Formula & System & Theory & Remark & Result \\
\hline
V_O defect in a stack of a-HfO$_2$ sandwiched between TiN(111) electrodes, with added O at an areal density of 5.2 nm⁻² & 7.3 Å from the electrode's outer plane at interface 1, in the amorphous HfO2, at a site bonded to 3 Hf, 8.6×10¹³ per cm² & HSE06 & one site in one model; another charge is nearly as low; includes a false magnetism of the electrode & charge state at the electrode Fermi level -1 e; Bader electron transfer from the defect to the electrode -0.47; minimum Hf-Hf distance across the vacant site 3.13 Å \\
O vacancy in W(110)/m-HfO$_2$(010)/W(110) with Δn_O = +5.6 nm⁻² & 9.1 Å from the electrode's outer plane at interface 2, in the monoclinic HfO2, at a site bonded to 3 Hf, 9.4×10¹³ per cm² & LAK & one site in one model; another charge is nearly as low & charge state at the electrode Fermi level 1 e; Bader electron transfer from the defect to the electrode 0.42 \\
V_O defect in a stack of a-Al$_2$O$_3$ sandwiched between TiN(001) electrodes, with added O at an areal density of 5.2 nm⁻² & 5.9 Å from the electrode's outer plane at interface 2, in the amorphous Al2O3, at a site bonded to 3 Al, 8.6×10¹³ per cm² & LAK & one site in one model & charge state at the electrode Fermi level 2 e; Bader electron transfer from the defect to the electrode 0.81 \\
interstitial H in a stack of monoclinic HfO2(001) between TaC(001) electrodes & 9.1 Å from the electrode's outer plane at interface 1, in the monoclinic HfO2, 7.5×10¹³ per cm² & LAK & one site in one model & charge state at the electrode Fermi level -1 e; Bader electron transfer from the defect to the electrode -0.37; net Bader charge of the H atom -0.57 e \\
an O vacancy in a stack of amorphous HfO2 between TaN(001) electrodes & 5.7 Å from the electrode's outer plane at interface 2, in the amorphous HfO2, at a site bonded to 4 Hf, 8.0×10¹³ per cm² & LAK & one site in one model & charge state at the electrode Fermi level 0.00 e; Bader electron transfer from the defect to the electrode -0.01 \\
O vacancy in a stack of orthorhombic Hf0.5Zr0.5O2 between W(001) electrodes with 6.0 more O per nm² & 4.6 Å from the electrode's outer plane at interface 1, in the orthorhombic Hf0.5Zr0.5O2, at a site bonded to 2 Hf + 1 Zr, 7.5×10¹³ per cm² & r²SCAN & one site in one model & charge state at the electrode Fermi level 2 e; Bader electron transfer from the defect to the electrode 0.73; smallest hafnium–zirconium distance spanning the vacancy 3.83 Å \\
O vacancy in Mo(110)/m-HfO$_2$(010)/Mo(110) with Δn_O = +5.6 nm⁻² & 6.8 Å from the electrode's outer plane at interface 1, in the monoclinic HfO2, at a site bonded to 4 Hf, 9.4×10¹³ per cm² & LAK & one site in one model & charge state at the electrode Fermi level 0.00 e; Bader electron transfer from the defect to the electrode 0.00 \\
Mo on Al's site in a stack of amorphous Al2O3 between Mo(110) electrodes & 9.0 Å from the electrode's outer plane at interface 1, in the amorphous Al2O3, at a site bonded to 4 O, 8.9×10¹³ per cm² & r²SCAN & one site in one model; another charge is nearly as low & charge state at the electrode Fermi level 0.00 e; Bader electron transfer from the defect to the electrode -0.01; net Bader charge of the Mo atom 1.89 e; shortest bond distance from the Mo atom, to a neighboring O 2.03 Å \\
O vacancy in a stack of amorphous HfO2 and amorphous SiO2 between TiN(001) electrodes with 1.7 more O per nm² & 6.5 Å from the electrode's outer plane at interface 2 (with the amorphous SiO2), in the amorphous SiO2, at a site bonded to 2 Si, 8.6×10¹³ per cm² & LAK & one site in one model & charge state at the electrode Fermi level 0.00 e \\
N on O's site in a stack of amorphous Al2O3 between W(110) electrodes with 6.2 more O per nm² & 8.8 Å from the electrode's outer plane at interface 1, in the amorphous Al2O3, at a site bonded to 3 Al, 8.8×10¹³ per cm² & HSE06 & one site in one model; includes another atom's leaving its site & charge state at the electrode Fermi level -1 e; shortest bond distance from the N atom, to a neighboring Al 1.84 Å \\
vacancy on an O site in an W(110)/a-SiO$_2$/W(110) stack enriched by 1.8 O atoms per square nanometre & 6.0 Å from the electrode's outer plane at interface 2, in the amorphous SiO2, at a site bonded to 2 Si, 8.8×10¹³ per cm² & r²SCAN & one site in one model & charge state at the electrode Fermi level 0.00 e; Bader electron transfer from the defect to the electrode 0.04; minimum Si-Si distance across the vacant site 2.43 Å \\
oxygen vacancy in a stack of a-HfO$_2$ between two Ti$_3$AlC(001) electrodes & 9.2 Å from the electrode's outer plane at interface 1, in the amorphous HfO2, at a site bonded to 4 Hf, 7.2×10¹³ per cm² & r²SCAN & one site in one model; the oxide holds a little charge at the Fermi level & charge state at the electrode Fermi level 0.00 e \\